Q: What does GGA-PBE give for PbGe2SiO8 (P2) (lattice fixed to that of SnGe2SiO8) (remark: without LO-TO splitting)?
A: The ω_max(Γ) is 836 cm^-1.

Task: estimate the GGA-PBEsol result for NiIr2PtSi4 (Pm).
Answer: ρ 11.28 g/cm3, mean nearest-neighbour (NN) spacing 2.369 Å, cell parameter a 5.327 Å, lattice parameter b 3.484 Å, c lattice constant 5.951 Å and β (conventional cell) 90.11 °

Task: estimate the GGA-PBE result for hcp Cu.
Answer: density of states N(E) averaged over approximately E_F ± 0.2 eV 0.336 states/eV per atom and mean magnitude of the group velocity on the Fermi surface 9.825 10⁵ m/s

Q: What does GGA-PBEsol give for MoIn2O6 (P-31m)?
A: The cell parameter a is 5.267 Å, the c lattice constant is 4.429 Å, the ρ is 6.579 g/cm3 and the mean nearest-neighbour (NN) spacing is 1.978 Å.

Q: What does LDA give for Co4VTa (F-43m) (uniaxial strain ε = -1.2% along [001])?
A: The density of states N(E) averaged over approximately E_F ± 0.2 eV is 1.767 states/eV per atom and the largest local magnetic moment (spin contribution) is 0.005 Bohr magnetons.

Q: What does PET-OMAD-S (machine-learned potential) give for In2Cu2SSe3 (C2) (remark: without LO-TO splitting)?
A: The ω_max(Γ) is 290 cm^-1.

Q: What does HSE06@PBE give for ZnNa2SiO4 (Pc) ((001) in-plane biaxial strain of -1.2%)?
A: The computed band gap E_g is 5.16 eV.

Q: What does SevenNet-l3i5+D3(BJ) (machine-learned potential) give for Se5Te (C2) ((010) biaxial strain, ε_∥ = +3%, ε_⊥ = 0)?
A: The strain energy per atom is 9.619 meV per atom and the mean in-plane stress σ_∥ (positive = tensile) is 1.772 GPa.